Compound & Space group & System & Functional & Remark & Result \\
\hline
pentatitanium trisilicide & P6$_3$/mcm & bound F–vacancy pair, with the vacancy on the Ti site,, most stable inequivalent Ti site, F coordinated by 5 Ti, vacancy formation included, μ_F from F$_2$ gas, μ_Ti from elemental Ti & r2SCAN+rVV10 on rescaled r2SCAN geometries & not checked against measurements; a site further from the vacancy may bind it more & solution energy (without zero-point energy) -1.27 eV; solution energy (with zero-point energy from r2SCAN) -1.26 eV \\
Nb_i in a-SiCN:H ([H] = 39 at.%) & - & q = +2 e, Fermi level in mid-gap, arithmetic mean over the global-minimum sites of the cells & HSE06 on r2SCAN geometries & not checked against measurements; the glass is a bond-switching model; the glass settled further in some cells & solution energy (against a free Nb atom) -2.53 eV \\
N5 Ta4 & I4/m & nickel-for-tantalum substitution & DFT-r2SCAN & not checked against measurements & solution energy (against bulk Ni and bulk Ta) 3.01 eV \\
In$_2$O$_3$ in the amorphous state & - & one H2 molecule, most stable site in a single supercell, center 2.63 Å from the nearest unperturbed host atom, shortest guest–host distance d(H–O) = 2.37 Å & rev-vdW-DF2 on r2SCAN+rVV10 geometries & not checked against measurements; a learned potential made the glass; for the intact gas, which may also react with the glass & solution energy (from the free gas, negative if bound) -0.02 eV \\
amorphous BN (sp²-bonded) containing one interstitial Mo atom & - & q = +1 e, Fermi level in mid-gap, arithmetic mean over the global-minimum sites of the cells & DFT-r2SCAN & not checked against measurements; the glass is a bond-switching model; the glass settled further in some cells & solution energy (against bulk Mo) 2.63 eV; solution energy (against a free Mo atom) -2.99 eV \\
Ti interstitial in a-Si$_3$N$_4$ & - & q = +1 e, Fermi level in mid-gap, arithmetic mean over the global-minimum sites of the cells & r2SCAN+rVV10 on r2SCAN geometries & not checked against measurements; a learned potential made the glass; the guest binds to a flaw of the glass in some cells & solution energy (against bulk Ti) -0.42 eV; solution energy (against a free Ti atom) -5.29 eV \\
ditungsten carbide & P$\bar{3}$1m & interstitial magnesium & optB86b-vdW on r2SCAN geometries & not checked against measurements & solution energy (against bulk Mg) 5.42 eV \\
niobium monocarbide & Fm$\bar{3}$m & scandium-for-niobium substitution & PBEsol on r2SCAN geometries & not checked against measurements; the ideal crystal is unstable in this method & solution energy (against bulk Sc and bulk Nb) -0.69 eV \\
Ta$_3$N$_5$ in the amorphous state & - & one triplet O2 molecule, most stable site in a single supercell, center 2.32 Å from the nearest unperturbed host atom, shortest guest–host distance d(O–Ta) = 2.23 Å & r2SCAN on r2SCAN+rVV10 geometries & not checked against measurements; a learned potential made the glass; bonds of the glass change; the search can miss sites where the gas takes an electron or reacts; for the intact gas, which may also react with the glass; the gas is partly an ion, which semilocal DFT favours; some of the gas's spin passes to the glass & solution energy (from the free gas, negative if bound) 0.36 eV \\
an extra B atom in amorphous W64B20N16 & - & relaxed from the largest voids, mean over sites & DFT-r2SCAN & not checked against measurements; a learned potential made the glass; the glass settled further at some sites & solution energy (against bulk B) -0.25 eV \\
platinum dialuminide & Fm$\bar{3}$m & interstitial boron, most stable site, B takes a site of Pt and pushes that atom out, B next to 8 Al, host Pt displaced off the lattice sites, B taken from α-rhombohedral B & RPBE on rescaled r2SCAN geometries & not checked against measurements; the lowest interstitial has a host atom off its site, which may take a high barrier to reach; in the undisturbed crystal it would dissolve less, bind to vacancies much more strongly and perhaps move faster & solution energy (without zero-point energy) 1.50 eV \\
interstitial V in amorphous Ru$_{37}$Ta$_{37}$N$_{26}$ & - & largest interstitial voids as initial sites, relaxed, arithmetic mean over sites & DFT-r2SCAN & not checked against measurements; a learned potential made the glass & solution energy (against bulk V) -0.20 eV \\